Zr2NbCo2 in Immm
functional: PBEsol
remark: without LO-TO splitting
highest Γ-point phonon frequency: 254 cm-1